DFT results

A Ga atom (bonded to 4 O; 3.42 Å from the defect) at an O vacancy holding one H (charge -1; as H on metal; the missing O was bonded to 1 In, 1 Ga and 1 Zn; nearest metals Ga at 1.8 Å, Zn at 2.1 Å, In at 2.3 Å, Zn at 2.9 Å and Zn at 3.2 Å) in a-InGaZnO$_4$ at a low density of 5.24 g/cm³ was studied in HSE06 on r2SCAN geometries (remark: such values missed their lab check; a learned potential made the glass; it may ionize in a larger cell; metals trap two of the electrons, and in HSE06 such forms are almost never as stable as charge +1), where its nuclear quadrupole coupling constant C_Q of ⁷¹Ga equals -21.3 MHz.